formula	space group	theory	remark	formation energy per atom [eV/atom]
barium silver lead silicide (BaAg2PbSi)	#107	HSE06 hybrid DFT	doubtful: it includes the strain energy of another functional's geometry	-0.25